First-principles data

Crystal & Symmetry & Case & Method & Remark & Result \\
\hline
2H-WSe2 (P63/mmc) with Br on 1.56% of the Se sites (5.0×10²⁰ cm⁻³) & - & bulk layered crystal, periodic array of neutral dopants, at the undoped r2SCAN+rVV10 lattice & r²SCAN+rVV10 & not checked against measurements & average relative change in lattice parameter for an unconstrained cell -0.054 %; strain along the c axis if the cell were allowed to relax -0.051 %; basal-plane strain upon cell relaxation -0.055 %; linear lattice strain per unit dopant concentration -1.06 Å3; computed energy gap change attributable purely to doping-induced lattice strain -0.002 eV \\
beta-gallium(III) oxide & - & Ti$_{Ga}$–Si$_{Ga}$ pair, charge +1, spin 1/2, on the Ga site with 4 O at a mean 1.84 Å and the Ga site with 6 O at a mean 2.00 Å, about Cs symmetry, nucleus: Ti with 6 O at 1.96 to 2.14 Å, part of the defect and with the most spin & DD-PBE0 on HSE06 geometries & transition-metal guests' couplings missed their lab check; much of the isotropic part may be the PAW potential's error; the orbital term is left out, and may be large & isotropic part of the ⁴⁷Ti hyperfine tensor 39.3 MHz \\
corundum (aluminum oxide) & - & V$_{O}$–Zn$_{Al}$ pair, charge +2, spin 1/2, about C1 symmetry, nucleus: O with 4 Al at 1.86 to 1.98 Å, 2.69 Å from the atom with the most spin, mean of 2 alike & PBEsol on HSE06 geometries & - & a$_{iso}$(¹⁷O) -2.15 MHz; uniaxial hyperfine constant b of the oxygen-17 nucleus (A∥ = a + 2b) -5.39 MHz; ¹⁷O quadrupole coupling constant 1.61 MHz; Voronoi atomic spin population ρ 0.034 electrons \\
cubic gallium(III) arsenide & - & Au$_{Ga}$ center, charge +1, spin 3/2, about C3v symmetry, nucleus: Au with 4 As at 2.51 to 2.53 Å, part of the defect and with the most spin & r²SCAN on HSE06 geometries & transition-metal guests' couplings missed their lab check; the ground state is unsure; the orbital term is left out, and may be large & ¹⁹⁷Au isotropic hyperfine coupling constant -41.0 MHz; ¹⁹⁷Au anisotropic hyperfine coupling b (A$_∥$ = a + 2b) 1.18 MHz \\
4H-SiC(000-1), with one H on each top C atom & - & recoil ejection of Si from the surface, kick along the outward normal to the Si atom, which has 4 Si-C bonds to the surface and lies 1.70 Å below the highest atom, 0.98 nm² cell at 0 K, one trajectory after a recoil of 17.81 eV & r²SCAN molecular dynamics & - & restoring force on Si at 4.98 fs 6.61 eV/Å; restoring force on Si at 10.49 fs 3.92 eV/Å; restoring force on Si at 15.54 fs 4.13 eV/Å; restoring force on Si at 22.23 fs 6.08 eV/Å; restoring force on Si at 30.23 fs 4.97 eV/Å; restoring force on Si at 39.55 fs 4.19 eV/Å \\
amorphous In-Ga-Zn oxide (In:Ga:Zn = 3:2:1) & - & O atom (bonded to 2 In and 2 Ga; 3.90 Å from the defect) at an O vacancy holding one H (charge -1; as H on metal; the missing O was bonded to 1 In, 1 Ga and 1 Zn; nearest metals In at 1.9 Å, Ga at 2.0 Å, Zn at 2.4 Å, In at 2.5 Å and Ga at 3.0 Å) & LAK on r²SCAN geometries & such values missed their lab check; a learned potential made the glass; it may ionize in a larger cell; metals trap two of the electrons, and in HSE06 such forms are almost never as stable as charge +1; includes a lasting rearrangement of the glass & oxygen-17 quadrupolar coupling C_Q -3.03 MHz \\
Si–Si scission by aqueous HF/H$_3$O⁺ in SiH(SiH$_3$)(OH)-SiH$_3$ (Si cluster model) & - & 3 extra explicit H2O, [preassociated etchant] = 1 M, associative mechanism & ωB97M-V/SMD//B3LYP-D4 & this method missed its lab check & overall free-energy barrier ΔG‡ (25 °C, largest climb from the reactants or any earlier minimum) 108.2 kJ/mol; log10 of the reaction rate per bond in 1/s from the Eyring equation at 25 °C with the preassociated etchant complex at 1 M -6.2 \\
isolated In adatom at the B-type step (triangular microfacet) on Al(111) & - & - & PBEsol & - & energy at the lower step edge relative to the terrace -0.505 eV \\
gaseous NiF(dmap) & - & name: (1-dimethylamino-2-propoxo)fluoronickel & binary-encounter-Bethe (BEB) theory on G0W0 levels//ωB97X-D3(BJ) & not checked against measurements & total EI cross section (10 eV) 0.0634 Å²; total EI cross section (12 eV) 0.531 Å²; total EI cross section (15 eV) 2.05 Å²; total EI cross section (20 eV) 6.08 Å²; total EI cross section (30 eV) 12.7 Å²; total EI cross section (50 eV) 19.1 Å² \\
reaction Ir(Cp)* + O* → Ir(cyclo[CCHCHCHCH])* + OH* on Ir(100) & - & - & harmonic transition-state theory on optB88-vdW//rev-vdW-DF2 & the same calculation in rev-vdW-DF2 missed its lab check on barriers; an adsorbate's ring lies on the surface, and has nearly left its metal & log10 of the backward rate constant in site⁻¹ s⁻¹ at 300 °C and unit coverages 2.9 \\
amorphous indium-gallium oxide (1:2 In:Ga) & - & O atom (bonded to 3 Ga; 3.95 Å from the defect) at interstitial H (charge +1; as a hydroxyl; nearest metals Ga at 2.4 Å, In at 2.6 Å, In at 2.7 Å, In at 3.0 Å and Ga at 3.1 Å) & r2SCAN & such values missed their lab check; a learned potential made the glass & oxygen-17 quadrupolar coupling C_Q 5.02 MHz; EFG asymmetry parameter η 0.14 \\
titanium-doped ZrO$_2$, monoclinic P21/c polymorph, 12.5% cation-site doping & - & film constrained in plane to the (111) net of the polar phase, biaxially strained by -2%, own lowest-energy orientation, alloy modeled by one Zr$_{28}$Ti$_4$O$_{64}$ SQS & r2SCAN & not checked against measurements; the monoclinic phase is strongly distorted & ΔE vs. polar Pca21 film -25.0 meV per formula unit \\
amorphous SiO$_2$ slab bearing 4.1 OH per square nanometer of surface & - & gain peak (mostly the O-H stretch of hydrogen-bonded OH bonded to Si; the lower in wavenumber of 2 such) in the infrared difference spectrum (after less before, reacting groups only, field normal to the surface, 20 cm-1 line width) of the step O-H* + SiMe3(OMe) → O-SiMe2(OMe)* + CH4, supercell cross-section 1.5 nm² & r²SCAN+rVV10 & not checked against measurements; one small patch, and a learned potential made the glass; the product may have lower forms & IR intensity increase ΔI per cell, as one line of the same peak height 77 km/mol \\
MgF2(110) & - & ligand transfer F* + Si(CH3)3(NMe2) → NMe2* + SiF(CH3)3, which hands NMe2 to a top Mg atom (originally bonded to 5 F), 1.58 nm² cell & RPBE//r²SCAN+rVV10 & not checked against measurements & reactant adsorption energy before reaction (negative means binding) 0.27 eV; ΔE (separated reactants → separated products) 1.72 eV; energy of reaction from the isolated reactants to the adsorbed products, without desorption 2.00 eV; ΔE$_{des}$ of the gaseous product -0.28 eV \\
amorphous In-Zn oxide (In:Zn = 2:1) & - & H atom (neighbours Zn at 1.97 Å (which has 5 O), In at 1.98 Å (5 O), Zn at 2.03 Å (4 O); nearest O at 2.47 and 2.54 Å) at interstitial H (charge -1; as H on metal; nearest metals Zn at 2.0 Å, In at 2.0 Å, Zn at 2.0 Å, Zn at 2.3 Å and Zn at 3.1 Å) & r2SCAN & such values missed their lab check, which had only other elements; a learned potential made the glass; it may ionize in a larger cell; usually not the lowest form at this charge & ²H C_Q -0.029 MHz; EFG asymmetry parameter η 0.58 \\
interstitial H near the HfO$_2$/GaN(0001) interface & - & 5.1 Å from interface 2 toward the GaN bulk, N-polar GaN(000-1) in contact with HfO$_2$, +1 charge state bonded to 1 N, -1 charge state bonded to 3 Ga & HISS & one site in one model; the same calculation in HSE06 missed its lab check & effective U for charge state 0 -2.65 eV \\
wurtzite gallium(III) nitride & - & V$_{Ga}$–S$_{N}$ pair, charge +1, spin 3/2, about C3v symmetry, nucleus: S with 3 Ga at 2.29 Å, part of the defect, 3.04 Å from the atom with the most spin & HSE06 & the ground state is unsure & quadrupole coupling constant (QCC) eQV_zz/h for sulfur-33 -0.10 MHz; Voronoi atomic spin population ρ 0.102 electrons; s-projected spin magnetization within the atom's PAW sphere 0.016 electrons; site-projected net spin of p character (PAW sphere) 0.064 electrons; N$_d$↑ − N$_d$↓ in the atom's PAW sphere 0.002 electrons \\
gaseous ZnCl2(PMe3) & - & name: dichloro(trimethylphosphine)zinc & G0W0@ωB97X-D3(BJ)//ωB97X-D3(BJ) & not checked against measurements & IE of occupied level 2, numbered from the top with degenerate levels merged 10.4 eV; IE of occupied level 3, numbered from the top with degenerate levels merged 10.8 eV; IE of occupied level 4, numbered from the top with degenerate levels merged 11.2 eV; IE of occupied level 5, numbered from the top with degenerate levels merged 11.4 eV; IE of occupied level 6, numbered from the top with degenerate levels merged 12.9 eV; IE of occupied level 7, numbered from the top with degenerate levels merged 13.2 eV \\
amorphous CaMgSi$_2$O$_6$ network & - & reaction Ca-O + NH3 → Ca-NH2 + H-O of one molecule with one Ca-O bond, single typical site, bond length 2.41 Å, first shell of target Ca: 7 O, of leaving O: 1 Si and 3 Ca, angles to the bond at O: 98°, 101°, 161° & PBE0-D3(BJ) on r²SCAN+rVV10 geometries & a learned potential made the glass & computed band gap at Γ of the host cell before the molecule is added 6.69 eV; computed supercell band gap at Γ with the unreacted molecule nearby 6.66 eV \\
Si dangling bond back-bonded to three Si atoms near the HfO$_2$/Si(001) interface & - & 0.6 Å into the Si from interface 1, the upper (001) face of Si against HfO2, total charge -1, reaction: Si-H + H in a bond of the channel → bare Si + H2 & HSE06 + transition-state theory with a kT/h prefactor & one path at one site in one model; this method missed its lab check & log10(k$_{forward}$ [s⁻¹]), ZPE included, at 125 °C 3.4; log10(k$_{forward}$ [s⁻¹]), ZPE included, at 400 °C 7.5 \\
gas-phase dissociation WCl5(OtBu)⁻ → WCl4(OtBu)⁻ + Cl & - & - & ωB97M-V//ωB97X-D3(BJ) & not checked against measurements; far from the other functionals & energy of dissociation at 0 K 3.20 eV \\
barium-doped HfO$_2$ in the polar Pca2_1 phase, Ba on 6.25% of cation sites with compensating V_O on 3.12% of O sites & - & (111)-oriented film, ε = +2% (biaxial), one Hf$_{30}$Ba$_2$O$_{62}$ special quasirandom structure, monodomain, x1 along the long cell axis, x3 along P referenced to fluorite & LDA & not checked against measurements & piezoelectric coefficient e$_{31}$ -0.95 C m⁻²; piezoelectric coefficient e$_{32}$ -1.73 C m⁻²; piezoelectric coefficient e$_{15}$ -0.06 C m⁻²; piezoelectric coefficient e$_{24}$ 0.51 C m⁻² \\
wurtzite aluminum nitride & #186 & Ge$_{Al}$–Ge$_{Al}$ pair, charge -1, spin 1/2, about Cs symmetry, nucleus: Al with 4 N at 1.87 to 1.89 Å, 3.24 Å from the atom with the most spin, mean of 2 alike & r²SCAN on HSE06 geometries & this charge is never the stable one; the isotropic part lacks core polarization & ²⁷Al isotropic hyperfine coupling constant 10.7 MHz; b(²⁷Al) = (A$_∥$ − A$_{iso}$)/2 1.60 MHz \\
gaseous MoCl5(SMe) & - & name: pentachloro(methanethiolato)molybdenum & binary-encounter-Bethe (BEB) theory on Hartree-Fock orbitals with an ωB97M-V threshold & not checked against measurements; its ionization threshold is unsure; spin-contaminated & total EI cross section (70 eV) 24.7 Å²; total EI cross section (100 eV) 23.9 Å²; total EI cross section (200 eV) 18.8 Å²; total EI cross section (1000 eV) 6.55 Å² \\